vdW-DF3-opt1 gives a (100)-oriented slab of BaPd$_{2}$Sb$_{2}$ (around 7 angstroms thick, outermost palladium swapped out for platinum) a work function of 3.9 eV.

MACE-MPA-0 (machine-learned potential) gives Mo$_{2}$WPt$_{6}$CuNi$_{2}$ in Cmmm a volume of 15 Å³ per atom.